First-principles data

r²SCAN+rVV10 predicts that C₁₂H₁₄N₂O₄SZn [P-1] has a modulus of the sulfur nuclear quadrupole coupling e²Qq/h of 35.4 MHz and a highest ν_NQR(S) of 17.7 MHz.
r2SCAN meta-GGA predicts that TbHS [P-6m2] has a modulus of the sulfur nuclear quadrupole coupling e²Qq/h of 2.62 MHz and a highest ν_NQR(S) of 1.31 MHz.
r2SCAN meta-GGA predicts that magnesium iridium germanide (MgIrGe) [P4/nmm] has a modulus of the germanium nuclear quadrupole coupling e²Qq/h of 32.1 MHz and a highest ν_NQR(Ge) of 5.36 MHz.
r2SCAN meta-GGA gives ordered Sr₀.₅Ca₀.₅GeO₃ [C2/c] a modulus of the calcium nuclear quadrupole coupling e²Qq/h of 5.52 MHz, a highest ν_NQR(Ca) of 1.18 MHz, an EFG V_zz (Ge) of -12.4 ×10²¹ V/m², an EFG asymmetry parameter η at the Ge site of 0.54, a modulus of the germanium nuclear quadrupole coupling e²Qq/h of 58.9 MHz and a highest ν_NQR(Ge) of 9.58 MHz.
r2SCAN meta-GGA predicts that strontium magnesium palladium phosphide (Sr₂MgPd₄P₃) [P-4m2] has a modulus of the magnesium nuclear quadrupole coupling e²Qq/h of 1.80 MHz and a highest ν_NQR(Mg) of 0.539 MHz.
r2SCAN meta-GGA gives potassium lanthanum osmium oxide (KLa₂OsO₆) [P2₁/c] a modulus of the lanthanum nuclear quadrupole coupling e²Qq/h of 85.3 MHz and a highest ν_NQR(La) of 17.1 MHz.
r2SCAN meta-GGA gives praseodymium bismuth oxide (Pr₂BiO₂) [I4/mmm] a modulus of the oxygen nuclear quadrupole coupling e²Qq/h of 0.527 MHz and a highest ν_NQR(O) of 0.158 MHz.
r2SCAN meta-GGA gives creedite (Ca₃Al₂(SO₄)(OH)₂F₈·2H₂O) a modulus of the sulfur nuclear quadrupole coupling e²Qq/h of 1.62 MHz and a highest ν_NQR(S) of 0.871 MHz.
r2SCAN meta-GGA predicts that Ag₅Zn₂Ga₂ intermetallic [P-1] has a modulus of the gallium nuclear quadrupole coupling e²Qq/h of 11.8 MHz and a highest ν_NQR(Ga) of 5.96 MHz.
r2SCAN meta-GGA predicts that ordered BaZr₀.₇₅Ti₀.₂₅O₃ [I4mm] has a modulus of the titanium nuclear quadrupole coupling e²Qq/h of 0.476 MHz and a highest ν_NQR(Ti) of 0.102 MHz.
r2SCAN meta-GGA gives BaLa3Ru [Pmmm] a modulus of the ruthenium nuclear quadrupole coupling e²Qq/h of 32.8 MHz and a highest ν_NQR(Ru) of 9.20 MHz.
r2SCAN meta-GGA predicts that HfVPt₆ intermetallic [P4/mmm] has a modulus of the vanadium nuclear quadrupole coupling e²Qq/h of 0.886 MHz and a highest ν_NQR(V) of 0.190 MHz.
r²SCAN+rVV10 predicts that BaLaAuSeS₂ [Cmcm] has a modulus of the sulfur nuclear quadrupole coupling e²Qq/h of 16.6 MHz and a highest ν_NQR(S) of 8.29 MHz.
r2SCAN meta-GGA gives CaNiSb [I41md] a modulus of the nickel nuclear quadrupole coupling e²Qq/h of 5.83 MHz, a highest ν_NQR(Ni) of 2.97 MHz, an EFG V_zz (Sb) of 6.50 ×10²¹ V/m², an EFG asymmetry parameter η at the Sb site of 0.03, a modulus of the antimony nuclear quadrupole coupling e²Qq/h of 85.4 MHz and a highest ν_NQR(Sb) of 25.6 MHz.
r2SCAN meta-GGA gives lanthanum nickel germanide (LaNi₄Ge₂) [R-3m] a modulus of the germanium nuclear quadrupole coupling e²Qq/h of 14.7 MHz and a highest ν_NQR(Ge) of 2.45 MHz.
r2SCAN meta-GGA gives Sr2CuAu3Sn4 [P-4m2] a modulus of the copper nuclear quadrupole coupling e²Qq/h of 5.58 MHz and a highest ν_NQR(Cu) of 2.79 MHz.